According to r2SCAN on HSE06 geometries, the (Ta_Hf–Ga_Hf) defect complex in ordered Hf0.5Zr0.5O2 [Pc, monoclinic] (polar orthorhombic phase, Hf and Zr in alternate (001) planes, charge +1, spin 1/2, about C1 symmetry, nucleus: O with 2 Zr at 2.04 to 2.15 Å and 1 Hf at 2.14 Å, 2.83 Å from the atom with the most spin) (remark: a lower, rearranged state exists; in a test radical the isotropic part was over 25% off the all-electron value) has a ¹⁷O A_iso of -3.67 MHz and an anisotropic ¹⁷O hyperfine coupling constant b (A∥ = a + 2b) of -3.05 MHz. According to HSE06 on r2SCAN geometries, an O atom (bonded to 4 In; 3.28 Å from the defect) at an O vacancy holding one H (charge +1; as H on metal; the missing O was bonded to 3 In and 1 Ga; nearest metals In at 2.0 Å, In at 2.1 Å, Ga at 2.1 Å, In at 2.7 Å and Ga at 3.7 Å) in amorphous In-Ga mixed oxide with a molar In-to-Ga ratio of 3:1 (remark: such values missed their lab check; a learned potential made the glass) has a ¹⁷O quadrupole coupling constant (C_Q) of -3.48 MHz.